Calculated properties

At the level of a mean-field microkinetic model on RPBE//rev-vdW-DF2 (worse than guessing on published processes), thermal (plasma-free) ALD of Ru on Ru(101̄5), Ru(chd)(CO)₃ + H₂ chemistry (doses: 10 Pa for 2 s then 100 Pa for 10 s, with 5 s purges, chd: 1,3-cyclohexadiene) (remark: this model missed its lab check; every site acts as a step edge in the model; the precursor already loosens a ligand as it lands; the model has no sink for the precursor's carbon, so any that stays limits growth) shows an onset temperature of the ALD window in a scan from 50 to 400 °C of 50 °C.